ThTl4Se4 in C2/m / r2SCAN+rVV10 / electron mass (along b) 0.51 m_e / electron mass (at 7° from [10−1]) 0.87 m_e / electron mass (at 11° from [101]) 1.9 m_e
OsAgBa2O6 in I4/m / r2SCAN / electron mass (in the ab plane) 3.8 m_e / electron mass (along c) 3.4 m_e
C10H8O2 in P-1 / r2SCAN+rVV10 / electron mass (at 3° from b) 1.8 m_e / electron mass (at 9° from a) 11 m_e
Cd2(C4O4)(OH)2 in Pbca / r2SCAN+rVV10 / electron mass (along a) 0.45 m_e / electron mass (along c) 0.46 m_e / electron mass (along b) 0.88 m_e
In2Mg2TlCl7 in C2/m / r2SCAN+rVV10 / electron mass (at 8° from a) 0.36 m_e / electron mass (along b) 0.53 m_e / electron mass (at 8° from the normal to the ab plane) 1.9 m_e
NpCrCl6 in C2/m / r2SCAN+U+rVV10 / electron mass (along [10−1]) 0.16 m_e / electron mass (along [101]) 1.8 m_e / electron mass (along b) 32 m_e
EuInI3 in Cmcm / r2SCAN+rVV10 / electron mass (along a) 0.32 m_e / electron mass (along b) 0.66 m_e / electron mass (along c) 0.85 m_e
SrCs2As2O7 in C2/c / r2SCAN / electron mass (at 4° from c) 0.46 m_e / electron mass (at 4° from the normal to the bc plane) 0.49 m_e / electron mass (along b) 0.50 m_e